Simulation summary

| crystal | case | theory | remark | average length of the bonds undergoing the stretching vibration [Å] | longitudinal Cartesian force constant between the bonded atoms [eV/Å²] |
|---|---|---|---|---|---|
| amorphous SiO$_2$ with 4.1 OH/nm² | band of the Mo-Cl stretch of Cl bonded to Mo (one mode per cell) at the reacting site after the step O-H* + (O)2MoCl3* → (O)3MoCl2* + HCl (earlier: MoCl5 binds at O-H and loses Cl as HCl, then the grafted group loses Cl as HCl to another O-H), 1.5 nm² cell | r²SCAN+rVV10 | one small patch, and a learned potential made the glass; the product may have lower forms | 2.244 | 16.0 |